C₁₄H₁₈Ag₂Cl₄N₂ (#12) (under biaxial strain of -1.5% in the (001) plane) was studied in LDA, where its calculated band-gap energy equals 0.6 eV. Within r2SCAN+rVV10, GaIn3N2Sb2 (Pm) is found to have an electronic density of states near the Fermi level (within about 0.2 eV) of 0.256 states/eV per atom. C₆H₉N₃S₂ (#4) (under biaxial strain of +1.2% in the (001) plane) was studied in HSE12, where its calculated band-gap energy equals 3.2 eV. MoGeO₄ (#113) was studied in PBEsol, where its electronic density of states near the Fermi level (within about 0.4 eV) equals 0.379 states/eV per atom, its electron spin polarization in an energy window around EF equals 11.44 % and its largest single-site spin moment (m_max) equals 1.139 Bohr magnetons. ScLu₃Sb₄ (#221) (+1.5% uniaxial deformation along [111]) was studied in PBEsol, where its atomic volume equals 26 Å³ per atom. HgCsN₃O₆ (#146) (under biaxial strain of -4.5% in the (0001) plane) was studied in HSE06 (remark: doubtful: two programs disagree under PBEsol), where its CBM effective mass equals 0.46 m_0. Nb₃TaN₄ (#11) (at p = 6 GPa) was studied in PBEsol (remark: doubtful: the cells may differ in a second way, such as a distortion that only some of them made, so their differences needn't come from the stated change), where its atomic volume equals 10 Å³ per atom. FeIrCaP₂ (#119) was studied in PBEsol (remark: without LO-TO splitting), where its highest-frequency Γ mode without LO–TO splitting equals 420 cm^-1. Fe₇Nb₆ μ phase was studied in r²SCAN, where its atomic volume equals 14 Å³ per atom. Within PET-OMat-S (machine-learned potential), ZrAl2 (I41/amd) is found to have a Voigt–Reuss–Hill shear modulus of 72.93 GPa, a Young's modulus (Voigt–Reuss–Hill average) of 176.3 GPa, a second-order elastic constant C11 of 174.8 GPa, a second-order elastic constant C12 of 70.21 GPa, a second-order elastic constant C13 of 58.19 GPa and a second-order elastic constant C33 of 185.9 GPa. Within LDA, Zn₂RuTi₃ (#123) is found to have an electronic density of states near the Fermi level (within about 0.4 eV) of 0.657 states/eV per atom. NaRb₄I₅ (#71) was studied in TPSSh, where its calculated band-gap energy equals 4.8 eV. Hg₃CdTe₄ (#121) was studied in HISS+SOC, where its atomic volume equals 34 Å³ per atom. Pd₈Mn (#139) was studied in PBEsol, where its second-order elastic constant C33 equals 236.8 GPa, its second-order elastic constant C44 equals 96.72 GPa, its polycrystalline Poisson's ratio ν (Hill average) equals 0.349, its polycrystalline longitudinal sound velocity equals 4.899 km/s, its transverse elastic wave velocity in the polycrystal equals 2.359 km/s and its Debye temperature from elastic wave velocities equals 324.2 K. Within SG4, ZrBa₆O₈ (#225) (applied [110]–[001] shear of +6.75%) is found to have a calculated band-gap energy of 2.5 eV. PtVSe₂Te₂ (#8) (parallel spins) was studied in LDA, where its net magnetization equals 0.1 μ_B/atom. SrFeAl2 (P21/m) was studied in HSE06, where its net magnetization equals 0.0 μ_B/atom. Within LDA, Al₄Pt₂WTi (#25) (under biaxial strain of -3% in the (001) plane) is found to have a calculated band-gap energy of 0.0 eV. Within PBEsol, NbNi4Al (F-43m) is found to have a formation enthalpy of -0.3 eV/atom. Within PBEsol, PtIr₃Ba₂ (#15) is found to have a formation enthalpy of -0.2 eV/atom. Hf₂Co₄Si₃Ge (#38) was studied in LDA (remark: doubtful: it includes the strain energy of another functional's geometry), where its formation enthalpy equals -0.8 eV/atom. Within rVV10, CdI2-type ytterbium(II) iodide (#164) (remark: doubtful: two programs disagree under rVV10) is found to have a CBM effective mass of 0.50 m_0. Ba3Ag2P4 (C2/m) was studied in PET-MAD-S 1.6 (machine-learned potential), where its bulk modulus K equals 54 GPa. Ba2SnTiO6 (Fm-3m) was studied in r²SCAN, where its atomic volume equals 13 Å³ per atom.